Computed values

According to HSE06-D3(BJ)//r²SCAN+rVV10 with a CCSD(T) cluster correction, the reaction O-H* + O-Cu(dmap)* → (O)2Cu* + Hdmap (later ligand exchange; following O-H* + Cu(dmap)2 → O-Cu(dmap)* + Hdmap; the grafted Cu is bonded to one O of the surface; dmap = 1-dimethylamino-2-propoxo) on amorphous SiO2 with 4.1 OH per nm² (1.45 nm² cell) (remark: r2SCAN+rVV10 missed its lab check on barriers; may be largely strain; one patch of a glass that a learned potential made) has a reaction barrier referenced to the starting point of the path of 0.27 eV and a reverse reaction barrier relative to the adsorbed product state of 0.48 eV. According to HSE06-D3(BJ)//r²SCAN+rVV10, the reaction GeH3SiH3(g) + H* → SiH3* + GeH4(g) (exchange with a surface group; the two bonds swap partners) at a surface Ge atom on (111) face of germanium capped with hydrogen atoms (periodic surface cell, 1.25 nm²) (remark: not checked against measurements) has an activation barrier relative to the adsorbed state of 2.13 eV, a TS energy vs. separated reactants of 1.77 eV, a reverse reaction barrier relative to the adsorbed product state of 2.39 eV and a ΔE‡_overall, largest rise from any state to a subsequent one, desorption step included of 2.13 eV. At the HSE06-D3(BJ)//r²SCAN+rVV10 with a ωB97M-V cluster correction level, the reaction O-H* + O-GaMe2* → (O)2GaMe* + CH4 (later ligand exchange; following O-H* + GaMe3 → O-GaMe2* + CH4; the grafted Ga is bonded to one O and one OH of the surface) on Si(100)-(2×1), with one OH and one H on each dimer, and every OH on the same side of the row (1.18 nm² cell) (remark: r2SCAN+rVV10 missed its lab check on barriers) shows an activation energy of 1.27 eV and a reverse barrier height measured from the adsorbed product state of 1.55 eV.